Calculated properties

Q: What does r2SCAN+U give for MgTaV₂O₆ (P1)?
A: The effective mass of holes at 3° to the c-axis is 4.3 m₀ and the effective mass of holes at 7° to the bc-plane normal is 26 m₀.

Q: What does r2SCAN+rVV10 give for SrCaN (P2₁/m)?
A: The elastic modulus c44 is 1.0 GPa, the elastic modulus c55 is 2.7 GPa, the elastic modulus c66 is 31.0 GPa, the elastic modulus c15 is 0.2 GPa, the elastic modulus c25 is -1.2 GPa and the elastic modulus c35 is 1.6 GPa.